| Compound | Space group | System | Theory | Remark | Result |
|---|---|---|---|---|---|
| Cd2 Pb1 Se4 Sn1 | Pmmm, no. 47 | - | PBEsol | - | formation energy -0.45 eV per atom |
| Fe13 Ga3 | Amm2, no. 38 | - | PBEsol+SOC | - | density of states within about 0.4 eV of the Fermi level 0.841 states/eV per atom; largest spin moment on one atom 2.468 μB; largest orbital moment on one atom, in size 0.084 μB |
| spinel zinc gallium oxide | - | under biaxial strain of +1.5% in the (001) plane | r²SCAN | - | volume 10.5 Å³ per atom |
| Cl3 Cu1 Fe1 I1 | P1, no. 1 | - | HSE06 | not the ground state | net magnetic moment 0.83 μB per atom |
| In3 Nd3 Pt2 | P-62m, no. 189 | - | SevenNet-0 (machine-learned potential) | - | shear modulus (Hill average) 17.73 GPa; Young's modulus (Hill average) 49.07 GPa; elastic constant C11 100.8 GPa; elastic constant C12 70.51 GPa; elastic constant C13 56.32 GPa; elastic constant C33 78.61 GPa |
| Rh2Pt4In7Sn | Pm | +1.6% uniaxial strain along [100] | PBEsol | - | density of states within about 0.4 eV of the Fermi level 0.505 states/eV per atom; energy relative to the unstrained cell 0.354 meV/atom; uniaxial stress, positive in tension 0.401 GPa |
| C7H5Br2NO2 | P-1, no. 2 | +2% [010] uniaxial strain | r2SCAN+D3(BJ) | - | hole mass (harmonic mean over directions) 2.740 m_e; energy relative to the unstrained cell 0.353 meV/atom; uniaxial stress, positive in tension 0.453 GPa |
| H4MnO2Cl2 | C2/m | +1.5% uniaxial strain along [001] | PBEsol | not the ground state | computed band gap 1.54 eV |
| C20H16 | P-1, no. 2 | 4.5 GPa | LDA | - | mean electron effective mass 3.15 electron masses |
| As1 Co1 Ni1 | P4/nmm, no. 129 | - | PBEsol | - | density of states within about 0.2 eV of the Fermi level 0.338 states/eV per atom; energy relative to the P-62m structure -67.58 meV/atom |
| Ag1 Al4 Mn3 | Pmmm, no. 47 | - | MS-B86bl | doubtful: it includes the strain energy of another functional's geometry | formation energy -0.15 eV per atom |
| Al3 Ba7 O2 | Cmmm, no. 65 | - | PBEsol | - | lowest optical phonon at the zone centre (negative if imaginary) 22.80 cm⁻¹ |
| Au3 Sc4 Zn1 | P4/mmm, no. 123 | - | MACE-MPA-0 (machine-learned potential) | - | lowest optical phonon at the zone centre (negative if imaginary) 45.21 cm⁻¹ |
| N5 Ta4 | I4/m, no. 87 | -1.5% [100] uniaxial strain | CHGNet 0.3.0 (machine-learned potential) | - | energy relative to the unstrained cell 1.084 meV/atom; uniaxial stress, positive in tension -2.042 GPa |
| Si1 W1 | P213, no. 198 | +4.5% axial strain along [111] at fixed cross-section | r²SCAN | - | computed band gap 0.00 eV |
| NaHg2GaS4 | I-42m | - | SOGGA | - | volume 23.8 Å³ per atom |